First-principles data

formula & case & functional & remark & result \\
\hline
amorphous InGaZnO4 of low density (4.75 g/cm³) & Ga atom (bonded to 5 O at 1.83 to 2.15 Å), defect-free, quenched sample 7 & LAK on r²SCAN geometries & such values missed their lab check; a learned potential made the glass & ⁷¹Ga quadrupolar coupling constant C_Q 10.8 MHz \\
amorphous Ga2O3 & Ga atom (bonded to 5 O; 3.77 Å from the defect) at interstitial H (charge -1; as H on metal; nearest metals Ga at 1.6 Å, Ga at 2.8 Å, Ga at 2.9 Å, Ga at 3.0 Å and Ga at 3.2 Å) & r2SCAN & such values missed their lab check; a learned potential made the glass; usually not the lowest form at this charge & ⁷¹Ga quadrupolar coupling constant C_Q 18.1 MHz; EFG asymmetry parameter η 0.41 \\